DFT results

With PBEsol, we obtain for ordered Ta0.2Nb0.8N [#187] (uniaxial strain ε = +2% along [11-20]) an average DOS within approximately ±0.2 eV of the Fermi level of 0.097 states/eV per atom, an energy relative to the unstrained structure of 6.408 meV/atom and a stress along the uniaxial loading direction (positive for tension) of 9.890 GPa.
With PBE, we obtain for Heusler MnNi2Sn [#225] an average DOS within approximately ±0.2 eV of the Fermi level of 0.619 states/eV per atom, an average Fermi velocity of 4.619 10⁵ m/s, a degree of spin polarisation around EF of -26.03 % and a maximum spin magnetic moment on a single atom of 3.658 μB.
Calculations on Na2Au2PbGe [Cm] (+1.5% biaxial strain in the (001) plane) with PBE yield an average DOS within approximately ±0.2 eV of the Fermi level of 0.282 states/eV per atom, an energy relative to the unstrained structure of 1.917 meV/atom and an average in-plane stress (σxx + σyy)/2 (tensile > 0) of 0.822 GPa.
Calculations on CsHg4As3 [P4/mmm] (on the lattice of CsCd4As3) with r2SCAN yield an average DOS within approximately ±0.2 eV of the Fermi level of 0.164 states/eV per atom.
With WC, we obtain for GePb4C5 [R3m] an average DOS within approximately ±0.2 eV of the Fermi level of 0.287 states/eV per atom.
With rev-vdW-DF2, we obtain for HfSTe [P3m1] an average DOS within approximately ±0.2 eV of the Fermi level of 0.296 states/eV per atom.
With rev-vdW-DF2, we obtain for NaSn2As2 [#166] an average DOS within approximately ±0.2 eV of the Fermi level of 0.337 states/eV per atom, an orientationally averaged unscreened plasma frequency of 2.798 eV, a free-carrier plasma energy in the ab plane of 3.090 eV, an intraband plasma frequency ωp (E ∥ c) of 2.094 eV, a bulk resistivity × MFP, directional mean of 32.13 10⁻¹⁶ Ω m² and a ρ0λ within the basal plane of 27.42 10⁻¹⁶ Ω m².
With PBE, we obtain for TiTaSi4 [#22] (at a pressure of 16 GPa) an average DOS within approximately ±0.2 eV of the Fermi level of 0.240 states/eV per atom.
With PBE+D3(BJ), we obtain for In3Te4 [R-3m] an average DOS within approximately ±0.2 eV of the Fermi level of 0.233 states/eV per atom.
With LDA, we obtain for Co2Pd [#140] (with the lattice vectors of Co2Cu) an average DOS within approximately ±0.2 eV of the Fermi level of 1.219 states/eV per atom, a degree of spin polarisation around EF of -66.52 % and a maximum spin magnetic moment on a single atom of 1.636 μB.
With r²SCAN+SOC, we obtain for ordered Hf0.5Zr0.5N [#187] an average DOS within approximately ±0.2 eV of the Fermi level of 0.257 states/eV per atom.
With PBE, we obtain for InBSb2 [#156] (at a pressure of 1.5 GPa) an average DOS within approximately ±0.2 eV of the Fermi level of 0.271 states/eV per atom and an average Fermi velocity of 4.727 10⁵ m/s.